DFT results

compound & symmetry & system & theory & remark & result \\
\hline
coherent, periodic (110) multilayer of perovskite-phase SrTiO$_{3}$ and BaTiO$_{3}$ & - & repeated bilayer of 2 and 2 cation planes, free of stress, monoclinic space group Pc & r2SCAN+rVV10 & not checked against measurements & effective coordination number of Ba 11.9; largest displacement of Ba from its ideal site 0.07 Å; mean bond length of Ti 1.954 Å; shortest bond of Ti 1.869 Å; effective coordination number of Ti 5.6; largest displacement of Ti from its ideal site 0.14 Å \\
wurtzite AlN with Mg and Hf substituting for 12.5% and 12.5% of all cations, respectively, and successively filling neighboring (0001) planes & - & Al$_{36}$Mg$_{6}$Hf$_{6}$N$_{48}$ supercell, cell shape and volume relaxed to zero stress & PBEsol & the same calculation in r2SCAN+rVV10 missed its lab check & electromechanical coupling kt² 6.5 % \\
oxygen vacancy near the a-SiO$_{2}$/a-InGaZnO$_{4}$ interface (model 2) & - & 1.8 Å into the amorphous SiO2 from interface 1, total charge 0, reaction: Si-Si + HF → Si-F + H-Si & r2SCAN+rVV10 & one path at one site in one model; may include a change elsewhere in the stack; the reactants have a lower arrangement; not checked against measurements & forward barrier 0.97 eV; reaction energy (final less initial state) -2.87 eV \\
amorphous indium gallium zinc oxide with an atomic ratio of In:Ga:Zn = 1:3:2 & - & Ga atom (with a share of the trapped electrons; neighbours O at 1.90, 1.91 and 1.95 Å; nearest metal Zn at 2.36 Å; 3.81 Å from the defect) at an O vacancy holding one H (charge -1; as H on metal; the missing O was bonded to 2 In, 1 Ga and 1 Zn; nearest metals Ga at 1.8 Å, In at 1.9 Å, Zn at 2.6 Å, In at 3.0 Å and Ga at 3.6 Å) & HSE06 ΔSCF on r2SCAN geometries & not checked against measurements; a learned potential made the glass; it may ionize in a larger cell; metals trap two of the electrons, and in HSE06 such forms are almost never as stable as charge +1; without the cell's charged background, about 0.2 eV higher per unit of positive charge & core-level Ga 2p binding-energy shift (relative to its element's mean in the defect-free film) -1.42 eV \\
amorphous indium gallium zinc oxide with an atomic ratio of In:Ga:Zn = 2:1:2 & - & Zn atom (bonded to 4 O; 3.57 Å from the defect) at interstitial H (charge -1; as H on metal; nearest metals Zn at 1.6 Å, In at 2.0 Å, Zn at 2.8 Å, Zn at 3.5 Å and Zn at 3.6 Å) & r2SCAN & not checked against measurements; a learned potential made the glass; usually not the lowest form at this charge; without the cell's charged background, about 0.2 eV higher per unit of positive charge; with the core hole its sign may differ & initial-state Zn 1s binding-energy shift (relative to its element's mean in the defect-free film) -0.13 eV; initial-state Zn 1s binding-energy shift (relative to the same atom without the defect) -0.04 eV \\
SiO$_{2}$(101) (α-cristobalite, single SiOH: 4.9 nm⁻²) & - & C atom (in C7H11HfN; bonded to H, 2 C and Hf; one of 5 alike) of the adsorbed product of the step O-Hf(C5H5)(NMe2)2* + H → O-Hf(C5H5)(NMe2)* + HNMe2 (earlier: HfCp(NMe2)3 binds at O-H and loses NMe2 as HNMe2), θ = 0.61 nm⁻² & r2SCAN on r2SCAN+rVV10 geometries & the product may have lower forms & Bader charge of C (ground state) -0.14 e; Bader charge of C (with the core hole, counting its charge) -1.29 e; adsorbate's gain of Bader electrons with the core hole (which overstates the charge transfer) 0.14; range of the initial-state C 1s shifts over the like atoms (highest less lowest) 0.24 eV \\
gas-phase dissociation Si(O)HMe → SiHMe + O & - & - & B2GP-PLYP-D3(BJ)//ωB97X-D3(BJ) & not checked against measurements & bond dissociation energy at 0 K 6.50 eV \\
clean TiN (100) facet & - & MoO2Cl2 adsorbed, 1.16 nm² supercell & rev-vdW-DF2//r2SCAN+rVV10 & not checked against measurements & molecular adsorption energy (negative if bound) -4.16 eV \\
low-density a-InGaZnO$_{4}$ (ρ = 4.75 g/cm³) & - & O atom (neighbours Zn at 2.04 Å (which has 4 O), In at 2.11 Å (5 O), In at 2.15 Å (6 O), In at 2.20 Å (5 O)), quenched, defect-free, sample ID 5 & r2SCAN ΔSCF & not checked against measurements; a learned potential made the glass & core-level O 1s binding-energy shift (relative to its element's mean in the defect-free film) -0.28 eV \\
the gas-phase reaction SnH3Br → SnH2Br + H & - & - & a collision-limit estimate on ωB97M-V//PBE0-D3(BJ) & not checked against measurements & log10 of an upper bound on the high-pressure rate constant in s⁻¹ (200 °C) -16.9; log10 of an upper bound on the high-pressure rate constant in s⁻¹ (300 °C) -10.9; log10 of an upper bound on the high-pressure rate constant in s⁻¹ (400 °C) -6.7 \\
TiSi$_{2}$ & #70 & Hf solute, chemical-potential range limited by precipitation of the pure elements or by vacancies forming spontaneously, without other compounds as competing phases & optB86b-vdW on r2SCAN geometries & the same calculation in r2SCAN missed its lab check; this route is in doubt & equilibrium activation energy of diffusion by Ti vacancies, from its most stable site (Ti-rich) 7.73 eV; equilibrium activation energy of diffusion by Ti vacancies, from its most stable site (Si-rich) 6.08 eV \\
Cl-covered Si(001)-2×1 & - & reaction H(g) + Cl* → HCl(g) (abstraction by a radical) at a surface Ge atom next to Si, 2.36 nm² surface cell & transition-state theory on HSE06-D3(BJ)//r2SCAN+rVV10 with a CCSD(T) cluster correction & r2SCAN+rVV10 missed its lab check on barriers & log10 of the rate of crossing the barrier in s⁻¹ (from the gas at 1 Torr, per free site, 400 °C) 4.2; log10 of the rate of crossing the barrier in s⁻¹ (from the gas at 1 Torr, per free site, 600 °C) 4.7; log10 of the rate of crossing the barrier in s⁻¹ (from the gas at 1 Torr, per free site, 800 °C) 5.0; log10 of the rate of crossing the barrier in s⁻¹ (from the gas at 1 Torr, per free site, 1000 °C) 5.2 \\
single Cu atom on free-standing graphene with a six-atom vacancy (one ring removed) whose 6 edge atoms are substituted by O & - & activated state for permeation through the membrane & r2SCAN+rVV10 & - & distance from the sheet's mid-plane 0.00 Å; Bader charge of Cu 0.34 e; shortest Cu-O distance 2.23 Å; deformation energy of the sheet 0.03 eV \\
atomic B adsorbed on Ir(111) & - & - & rev-vdW-DF2 & - & net Bader charge on the adsorbate 0.39 e; work function change on adsorption (one adsorbate per 1.03 nm²) -0.02 eV; highest harmonic wavenumber of the adsorbate 603 cm-1 \\
OH-terminated MgO(111) with a bridging OH density of 13.1 nm⁻² & - & surface O atom (bonded to 2 H; accepting 2 H bonds from O, donating an H bond to F; 2.3 Å above the adsorbate-free surface's top heavy atom) beside reacted HF (split into F (on Mg) and H2O (with OH from the slab, with no bond to the surface)), θ = 1.09 nm⁻² & r2SCAN on r2SCAN+rVV10 geometries & other products may be lower & Bader charge of O (ground state) -1.28 e; Bader charge of O (with the core hole, counting its charge) -0.81 e \\
W_6 cluster on the clean TiC(100) surface & - & lowest-energy non-flat-lying structure & r2SCAN+rVV10 & - & shortest W-W distance within the cluster 2.49 Å; shortest distance to a surface C atom 1.93 Å; net Bader charge on the cluster 1.19 e; net Hirshfeld spin moment on the cluster 1.1 μB; adhesion energy against the free cluster frozen in this shape (positive if bound) 16.29 eV \\
bcc-Mo Σ19 (116)[1$\bar{1}$0] symmetric tilt grain boundary containing Cl & - & solute concentration per unit boundary area: 1.63 nm⁻² & RPBE & the same calculation in r2SCAN missed its lab check & segregation energy from its most stable site in bulk Mo (negative if bound) (most stable site) -2.79 eV \\
gas-phase ion-pair formation e⁻ + EtSH → CH2SH⁺ + CH3⁻ + e⁻ & - & parent molecule: ethanethiol & ωB97M-V//ωB97X-D3(BJ) & not checked against measurements & thermochemical threshold energy at 0 K 11.00 eV \\
gas-phase reaction MgCp2 + NH3 → MgCp(NH2) + CpH & - & - & ωB97M(2)//PBE0-D3(BJ) & not checked against measurements; the saddle lies below the separated products; the barrier from the reactants' complex may be much higher & activation enthalpy at 298 K (one step, from separated reactants) 83.0 kJ/mol \\
HfCl$_{4}$ on a fluorinated β-Ga$_{2}$O$_{3}$(010) slab with 2.9 terminal and 8.7 bridging F per square nanometre & - & coverage 0.73 per nm², reacted: split into HfCl3 (on F and Ga) and Cl (on Ga), 1 Hf-Cl bond opened & ωB97M-V//r2SCAN+rVV10 & not checked against measurements; the surface is metastable, as it has a lower form; other products may be lower & reactive adsorption energy from the gas (negative if exothermic) -2.51 eV \\
clean Cu(111) surface & - & intact adsorbed acetic acid, θ = 1.14 nm⁻² & r2SCAN on r2SCAN+rVV10 geometries & - & work function with the adsorbate 3.79 eV \\
layered hexagonal (held flat) GaN with Ca on 12.5% of the cation sites and Ti on 12.5% of the cation sites & - & stress-free, one quasi-random Ga36Ca6Ti6N48 cell & r2SCAN+rVV10 & - & mean Bader charge of Ga 1.67 e; mean Bader charge of Ti 2.06 e; mean Bader charge of Ca 1.43 e; mean Bader charge of N -1.69 e \\
gas-phase dissociation Nb(NEt2)2⁺ (rearranged) → Nb(NEt2) + NEt2⁺ (rearranged) & - & - & ωB97M-V//ωB97X-D3(BJ) & not checked against measurements & dissociation energy at 0 K 3.29 eV \\
C$_{2}$H$_{2}$ on hydroxylated monoclinic HfO$_{2}$($\bar{1}$11) with 2.3 terminal and 2.3 bridging OH per nm² & - & molecular adsorption, coverage 0.76 nm⁻² & r2SCAN+rVV10 in VASP & not checked against measurements; a bond of the surface opens & adsorption energy (negative if bound) -0.73 eV \\
breaking of the Ge-O bond in a cluster model of GeO$_{2}$, Ge(OH)$_{2}$F-OGe(OH)$_{3}$, on reaction with OH⁻ in the aqueous phase & - & associative attack at 1 molar etchant, with 3 more water molecules included explicitly & ωB97M-V/SMD//B3LYP-D4 & this method missed its lab check & Gibbs energy barrier at 25 °C (largest rise from the reactants or any minimum reached first) 57.6 kJ/mol; log10 of the Eyring rate per bond in s⁻¹ (25 °C, 1 mol/L of etchant) 2.7 \\
Mg-Zr co-doped wurtzite Al$_{0.75}$Sc$_{0.25}$N with 8.33% Mg and 8.33% Zr on the cation sites & - & stress-free, Al$_{28}$Sc$_{12}$Zr$_{4}$Mg$_{4}$N$_{48}$ SQS supercell, one configuration & r2SCAN & - & static permittivity perpendicular to c (at fixed strain) 9.76; static permittivity along c (at fixed strain) 14.01 \\
aqueous cleavage of the Si-O bond of Si(OH)2-O in the ring Si(OH)2O(SiH2O) (a cluster model of strained SiO2) by F⁻ & - & associative attack at 1 molar etchant, with 3 more water molecules included explicitly & LC-ωPBE-D3(BJ)/SMD//B3LYP-D4 & this method missed its lab check & Gibbs energy barrier at 25 °C (largest rise from the reactants or any minimum reached first) 31.3 kJ/mol; log10 of the Eyring rate per bond in s⁻¹ (25 °C, 1 mol/L of etchant) 7.3 \\
single adatom of Mo on the Rh(111) substrate capped with one pseudomorphic Ru layer & - & - & r2SCAN+rVV10 & not checked against measurements; the program warned about an electronic state; the slab's magnetism may be an artefact; the added element's arrangement is assumed & hopping diffusion barrier in the easiest direction 0.500 eV \\
gadolinium-doped wurtzite AlN (8.33% of cation sites) & - & stress-free, Al$_{44}$Gd$_{4}$N$_{48}$ SQS supercell, one configuration, monodomain & r2SCAN & not checked against measurements & elastic constant C11 353 GPa; elastic constant C12 137 GPa; elastic constant C13 112 GPa; elastic constant C33 334 GPa; elastic constant C44 107 GPa \\
gas-phase oxidative addition Ir(hfac)(CO)2 + H2 → IrH2(hfac)(CO)2 & - & hfac: hexafluoroacetylacetonate & ωB97X-D3(BJ) & - & reaction entropy at 298 K and 1 bar -108.0 J/(mol K); zero-point contribution to the reaction enthalpy 18.7 kJ/mol \\
the reaction Ti(N(CH3)2)2Cl2* + H* → Ti(N(CH3)2)2Cl* + HCl* on Al-terminated γ-TiAl(110) & - & - & rev-vdW-DF2 & this method missed its lab check & activation barrier from the separately adsorbed reactants 2.37 eV \\
sinoite (Si$_{2}$N$_{2}$O) & - & oxygen divacancy (V$_\text{O}$–V$_\text{O}$), charge -1, spin 1/2, about Cs symmetry, nucleus: N with 3 Si at 1.72 to 1.76 Å, 1.76 Å from the atom with the most spin, mean of 2 alike & HSE06 & - & net p spin on the atom (in its PAW sphere) 0.005 electrons \\